First-principles data

Within r2SCAN+rVV10, the (100) surface of VCoO<sub>4</sub> (space group No. 12) (16.6-Å-thick slab) is found to have a theoretical electronic band gap of 0.94 eV.
Within DD-PBE0, ScKTeS (space group No. 12) is found to have a theoretical electronic band gap of 1.54 eV.
A (100) film of V3Mo (about 9 Å thick ({100} on the underlying cubic axes), with Nb for the outermost V) was studied in HISS, where its theoretical electronic band gap equals 0.00 eV.
Within LDA, CrMn2Co (space group P4/mmm) (remark: doubtful) is found to have a theoretical electronic band gap of 0.00 eV.
Within HSE06, the (100) surface of AlFrGe (space group No. 129) (10.8-Å-thick slab) is found to have a theoretical electronic band gap of 0.00 eV.
Within HSE06, GaHf<sub>2</sub>C (space group No. 194) is found to have a theoretical electronic band gap of 0.00 eV.
The (100) surface of PtLaGe<sub>3</sub> (space group No. 10) (4.2-Å-thick slab) was studied in PBEsol, where its theoretical electronic band gap equals 0.00 eV.
Within HSE12, the (100) surface of Hg<sub>2</sub>MgSSe<sub>2</sub> (space group No. 36) (12.7-Å-thick slab) is found to have a theoretical electronic band gap of 2.29 eV.
Within sX-LDA, a film, in (010) orientation, of SnAgAu<sub>4</sub> (around 13 Å in thickness, indices relative to the ordered structure's axes) is found to have a theoretical electronic band gap of 0.00 eV.
Within HSE06, the (010) surface of Sn<sub>2</sub>Pb<sub>5</sub>Se<sub>7</sub> (space group No. 12) (13.4-Å-thick slab) is found to have a theoretical electronic band gap of 1.07 eV.
The (100) surface of GaCuZr (space group No. 62) (9.7-Å-thick slab) was studied in HSE06, where its theoretical electronic band gap equals 0.00 eV.
cubic titanium carbide was studied in GW (G₀W₀@PBEsol), where its theoretical electronic band gap equals 0.00 eV.
The (100) surface of GaIr<sub>2</sub>Ta (space group No. 139) (4.0-Å-thick slab) was studied in PBEsol, where its theoretical electronic band gap equals 0.00 eV.
A free-standing 2D crystal of OsOCl<sub>2</sub> (space group No. 71) (1 ML) was studied in HSE06+D3(BJ), where its theoretical electronic band gap equals 0.00 eV.
MoCrY<sub>2</sub>CSi<sub>2</sub> (space group No. 8) was studied in PBEsol, where its theoretical electronic band gap equals 0.00 eV.
Within PBEsol, the (11-20) surface of GdPtP (space group P-6m2) (4.1 Å film) is found to have a theoretical electronic band gap of 0.00 eV.
A film, in (11-20) orientation, of Al<sub>5</sub>NiCo<sub>2</sub>Ru<sub>2</sub> (ca. 8 Å thick, in the ordered crystal's own setting, outermost Al sites occupied by Si) was studied in HSE06, where its theoretical electronic band gap equals 0.00 eV.
The (010) surface of double perovskite IrLa<sub>2</sub>MgO<sub>6</sub> (5.6-Å-thick slab) was studied in HSE06, where its theoretical electronic band gap equals 1.58 eV.
Within HSE06, the (10-10) surface of CoScGe (space group No. 189) (5.5-Å-thick slab) is found to have a theoretical electronic band gap of 0.00 eV.
Within optB88-vdW, a film, in (001) orientation, of SnCu<sub>3</sub> (thickness of about 10 Å, with substitution of the outermost Sn by Ti) is found to have a theoretical electronic band gap of 0.00 eV.
Within HSE06, the (100) surface of Ir<sub>4</sub>Ru<sub>5</sub> (space group No. 139) (12.1-Å-thick slab) is found to have a theoretical electronic band gap of 0.00 eV.
The (11-20) surface of GaZnMn<sub>4</sub>C<sub>2</sub> (space group No. 187) (7.1-Å-thick slab) was studied in HSE06, where its theoretical electronic band gap equals 0.00 eV.
The (100) surface of Al<sub>2</sub>GaInP<sub>4</sub> (space group No. 121) (8.4-Å-thick slab) was studied in optB88-vdW, where its theoretical electronic band gap equals 1.04 eV.
The (110) surface of InCoTiHf (space group No. 99) (4.2-Å-thick slab) was studied in PBEsol, where its theoretical electronic band gap equals 0.00 eV.
The (010) surface of Pt3In2Sb (space group Cmcm) (3.5 Å film) was studied in HSE06, where its theoretical electronic band gap equals 0.00 eV.
The (100) surface of NbK<sub>2</sub>RbO<sub>4</sub> (space group No. 121) (14.8-Å-thick slab) was studied in HSE06, where its theoretical electronic band gap equals 4.23 eV.
Within HISS, the (010) surface of Sn<sub>2</sub>Ni (space group No. 62) (4.0-Å-thick slab) is found to have a theoretical electronic band gap of 0.00 eV.
Within TM, GaCa<sub>2</sub>GeAs (space group No. 11) is found to have a theoretical electronic band gap of 0.00 eV.
Within PBEsol+DMFT, W<sub>2</sub>MnB<sub>4</sub> (space group No. 71) is found to have a theoretical electronic band gap of 0.00 eV.
In the lab, Cu0.8Ni0.2 (alloy) shows a band gap of 0 eV (metallic, no gap). Within HSE06, NiCu4 (space group I4/m) is found to have a theoretical electronic band gap of 0.00 eV.
Within HSE06, SrZnSn2 (space group P21/m) is found to have a theoretical electronic band gap of 0.00 eV.
A sheet of BaBi2F12 (space group P-1) (2 layers) was studied in r2SCAN+D3(BJ), where its theoretical electronic band gap equals 3.57 eV.